Calculated properties

Within MACE-MPA-0 (machine-learned potential), SnMg2Se4 (space group Fd-3m) is found to have an E_f of -0.8 eV per atom.
WTl2Br6 (space group Fm-3m) was studied in r²SCAN+SOC, where its E_f equals -0.8 eV per atom.
La4SSe5 (space group Immm) was studied in PET-OMAD-S (machine-learned potential), where its E_f equals -1.8 eV per atom.
Within vdW-DF2, ZnSr2GeN (space group P21/m) is found to have an E_f of -0.7 eV per atom.
V6O (space group P-31m) was studied in DFT-HSE06, where its E_f equals -0.5 eV per atom.
Pd2Te3 (space group R-3) was studied in PET-OMAD-S (machine-learned potential), where its E_f equals -0.3 eV per atom.
Within rVV10, C10H4Bi2S2 (space group P21/c) is found to have an E_f of 0.3 eV per atom.
AlB2NSb2 (space group P3m1) was studied in PET-MAD-S 1.6 (machine-learned potential), where its E_f equals 0.0 eV per atom.
Within OFR2, orthorhombic SiP (remark: doubtful: it includes the strain energy of another functional's geometry) is found to have an E_f of -0.2 eV per atom. In the lab, it shows a formation enthalpy of -61.9 kJ/mol (298 K).
Within DFT-HSE06, Zr2BiKO6 (space group R3) is found to have an E_f of -2.7 eV per atom.
Hg3SeTe2 (space group Cm) (Cm order) was studied in DFT-r2SCAN, where its E_f equals -0.2 eV per atom.
Within rev-vdW-DF2, VWS4 (space group R3m) is found to have an E_f of -1.0 eV per atom.
Within DFT-PBEsol, Au2AsPS8 (space group P-4) is found to have an E_f of 0.0 eV per atom.
Within PET-OMAD-S (machine-learned potential), LiAgCuTaTe4 (space group P222) is found to have an E_f of -0.3 eV per atom.
Within DFT-r2SCAN, Sr2Pd3Sb4 (space group P-4m2) is found to have an E_f of -0.8 eV per atom.
Within LAK, Ni2ZrP2 (space group I4/mmm) is found to have an E_f of -0.8 eV per atom.
Hg4Rh3Ru3Cr2 (space group Pmmm) was studied in DFT-PBEsol, where its E_f equals 0.3 eV per atom.
Within DFT (LDA), Ta2Zr2Se7Te (space group Pm) (remark: doubtful: it includes the strain energy of another functional's geometry) is found to have an E_f of -1.0 eV per atom.
CuS2O7 (space group P-1) was studied in SevenNet-l3i5 (machine-learned potential), where its E_f equals -1.1 eV per atom.
Within DFT-r2SCAN, Be3Mg3SeTe5 (space group P3m1) is found to have an E_f of -0.8 eV per atom.
Within DFT-PBEsol, CaMg3Ge8O20 (space group Pm) is found to have an E_f of -2.1 eV per atom.
Cu2BeSiS4 (space group Aem2) was studied in DFT (LDA), where its E_f equals -0.7 eV per atom.
Ta5W4Al (space group P4/mmm) was studied in DFT-r2SCAN, where its E_f equals -0.1 eV per atom.
Within rev-vdW-DF2, PdS2I6 (space group P-1) is found to have an E_f of -0.3 eV per atom.